Calculated properties

* Zr2ScRhCu2Al3 (space group Amm2, orthorhombic): vdW-DF3-opt1 (remark: doubtful: it includes the strain energy of another functional's geometry) energy relative to the composition-weighted average of Zr3RhCu2Al3 and Sc3RhCu2Al3 in their P-62m forms 5.840 meV atom⁻¹